DFT results

Crystal; Symmetry; Case; experiment; Method; Computed band gap [eV]
TiO2(B); C2/m; (001) surface, 12.4 Å film; TiO2 (TiO2 (B), C2/m): band gap 3.0 eV (n-type); PBEsol+U; 2.93